Sr2AgTe3 (Cmcm)
functional: r2SCAN+rVV10
states at the Fermi level per eV per atom of its element (Ag 4d): 0.30
states at the Fermi level per eV per atom of its element (Sr 4d): 0.18
states at the Fermi level per eV per atom of its element (Te 5s): 0.009
states at the Fermi level per eV per atom of its element (Te 5p): 1.01

Au4AgPd3 (I4/mmm, No. 139)
functional: r2SCAN meta-GGA
states at the Fermi level per eV per atom of its element (Pd 4d): 0.44
states at the Fermi level per eV per atom of its element (Ag 4d): 0.039
states at the Fermi level per eV per atom of its element (Au 5d): 0.099

Ti3TaCo4 (R-3m)
functional: r2SCAN meta-GGA
states at the Fermi level per eV per atom of its element (Ti 3d): 0.89
states at the Fermi level per eV per atom of its element (Ta 5d): 1.14
states at the Fermi level per eV per atom of its element (Co 3d): 0.27

Sr5Ge4 (C2/m, No. 12)
functional: r2SCAN meta-GGA
states at the Fermi level per eV per atom of its element (Sr 4d): 0.28
states at the Fermi level per eV per atom of its element (Ge 4s): 0.020
states at the Fermi level per eV per atom of its element (Ge 4p): 0.17

Cu2PtPd (R3m, No. 160)
functional: r2SCAN meta-GGA
states at the Fermi level per eV per atom of its element (Pd 4d): 0.60
states at the Fermi level per eV per atom of its element (Pt 5d): 0.46
states at the Fermi level per eV per atom of its element (Cu 3d): 0.11

Ga3ZnZr3 (C2/m, No. 12)
functional: r2SCAN meta-GGA
states at the Fermi level per eV per atom of its element (Zr 4d): 0.83
states at the Fermi level per eV per atom of its element (Zn 3d): 0.018
states at the Fermi level per eV per atom of its element (Ga 4s): 0.009
states at the Fermi level per eV per atom of its element (Ga 4p): 0.14

CeAs2P3 (P21/m, No. 11)
functional: r2SCAN meta-GGA
states at the Fermi level per eV per atom of its element (Ce 5d): 0.033
states at the Fermi level per eV per atom of its element (Ce 4f): 0.036
states at the Fermi level per eV per atom of its element (As 4s): 0.001
states at the Fermi level per eV per atom of its element (As 4p): 0.050
states at the Fermi level per eV per atom of its element (P 3p): 0.016

InPtMg2La (I4mm, No. 107)
functional: r2SCAN meta-GGA
states at the Fermi level per eV per atom of its element (La 5d): 0.75
states at the Fermi level per eV per atom of its element (La 4f): 0.10
states at the Fermi level per eV per atom of its element (Pt 5d): 0.16
states at the Fermi level per eV per atom of its element (In 5s): 0.041
states at the Fermi level per eV per atom of its element (In 5p): 0.76

Al3NiZr3Si2 (P-62m, No. 189)
functional: r2SCAN meta-GGA
states at the Fermi level per eV per atom of its element (Zr 4d): 1.05
states at the Fermi level per eV per atom of its element (Ni 3d): 0.69
states at the Fermi level per eV per atom of its element (Al 3p): 0.17
states at the Fermi level per eV per atom of its element (Si 3p): 0.10

PdNb4Ta5 (P4/mmm, No. 123)
functional: r2SCAN meta-GGA
states at the Fermi level per eV per atom of its element (Ta 5d): 0.91
states at the Fermi level per eV per atom of its element (Nb 4d): 0.94
states at the Fermi level per eV per atom of its element (Pd 4d): 0.30

RuNi3Ca2As4 (P-4m2, No. 115)
functional: r2SCAN meta-GGA
states at the Fermi level per eV per atom of its element (Ca 3d): 0.31
states at the Fermi level per eV per atom of its element (Ni 3d): 0.55
states at the Fermi level per eV per atom of its element (Ru 4d): 1.14
states at the Fermi level per eV per atom of its element (As 4s): 0.057
states at the Fermi level per eV per atom of its element (As 4p): 0.37

Pt4PdV5 (P4/mmm, No. 123)
functional: r2SCAN meta-GGA
states at the Fermi level per eV per atom of its element (V 3d): 1.13
states at the Fermi level per eV per atom of its element (Pd 4d): 0.31
states at the Fermi level per eV per atom of its element (Pt 5d): 0.24